Simulation summary

We ran PW91 on the rocksalt TiN (110) surface (film 8.9 angstroms in thickness) and found that its density of states within about 0.2 eV of the Fermi energy is 0.371 states/eV per atom.